Calculated properties

Within DFT-PBE, a sheet of germanium(II) sulfide (uniaxially strained by +1.5% along a shortest lattice vector) is found to have a softest optical mode frequency at q = 0 (negative if unstable) of 85.44 cm-1.